Ga on Pb's site in rock-salt PbSe [Fm-3m] was studied in r2SCAN+rVV10, where its Bader charge of the Ga atom in charge state +1 equals 1.10 e and its Bader charge of the Ga atom in charge state -1 equals 0.54 e.
A Ga_Mo center in α-molybdenum(IV) telluride was studied in r2SCAN+rVV10 (remark: this charge state isn't settled), where its Bader charge of the Ga atom in charge state +1 equals 0.45 e, its Bader charge of the Ga atom in charge state 0 equals 0.59 e and its Bader charge of the Ga atom in charge state -1 equals 0.69 e.